DFT results

When a Mn substitutional on In in cubic ordered In0.75Al0.25As [P-43m, no. 215] (ordered phase of the alloy) is calculated with HSE06, the nearest-neighbor Mn-As distance (charge state 0) is 2.52 Å, the distance of the Mn atom from the lattice site, charge 0 is 0.01 Å, the nearest-neighbor Mn-As distance (charge state -1) is 2.54 Å and the distance of the Mn atom from the lattice site, charge -1 is 0.01 Å.